First-principles data

When MoSbO4 in I41md is calculated with r²SCAN+U, the E_f is -1.82 eV/atom.
We ran HSE06 under pressure (with r²SCAN's cells and pressures) on NaErP2S6 in P-1 (remark: 4f levels left out) and found that its volume deformation potential a_V of the smallest direct HSE06 gap is 0.83 eV.
We ran r2SCAN meta-GGA on Lu2YHg3 in P-3m1 and found that its net spin moment is 0.00 μB/atom.
We ran r2SCAN meta-GGA on Na3Al(BO3)2 in P-3 and found that its E_f is -2.51 eV/atom.
When HgReCl6 in P-31c is calculated with r²SCAN+rVV10, the volume per atom is 25.9 A^3/atom.
When Cu4BeSe4 in P-42m is calculated with r2SCAN meta-GGA, the E_f is -0.25 eV/atom.
When defect chalcopyrite HgGa2Te4 in I-4 is calculated with HSEsol, the net spin moment is 0.00 μB/atom.
We ran DFT (PBE) on UHfTa2C4 in P63/mmc and found that its density ρ is 13.98 g/cc, its energy relative to competing phases is -4 meV per atom, its atomization energy per atom is 8.20 eV/atom and its total density of states (TDOS) at E_F is 0.76 per eV per atom.
When RbCuNiF6 in F-43m is calculated with r²SCAN+U, the E_f is -2.20 eV/atom.
We ran r2SCAN meta-GGA on cinnabar HgTe in P3121 and found that its net spin moment is 0.00 μB/atom.
When TlNiCoSe2 in P4/nmm is calculated with r2SCAN meta-GGA, the volume per atom is 20.6 A^3/atom.
When W2OsB2 in Cmmm (nonmagnetic calculation) is calculated with r2SCAN meta-GGA, the rigidity modulus is 181 GPa and the tensile modulus is 466 GPa.
We ran r²SCANh on SrInGeH in P3m1 and found that its theoretical smallest valence-to-conduction band separation at the same k-point is 1.32 eV and its density ρ is 5.25 g/cc.
We ran r2SCAN meta-GGA on MgBeSi2N4 in P21 and found that its E_f is -1.33 eV/atom.
We ran DFT (PBE) on Ta4VO4 in Cmmm and found that its site magnetic moment (max.) is 0.56 μB, its saturation magnetisation μ_0M_s is 0.06 T, its magnitude of the spin polarization at the Fermi level is 35 % and its energy advantage of parallel spin alignment over the best alternative arrangement is 3 meV per magnetic atom.
When CaBeSi in P63/mmc is calculated with r2SCAN meta-GGA, the E_f is -0.40 eV/atom.